Q: What does r²SCAN+rVV10 give for tetragonal RbSrBrCl2 (space group P4/mbm, No. 127)?
A: The average volume per atom is 34.5 Å³ per atom.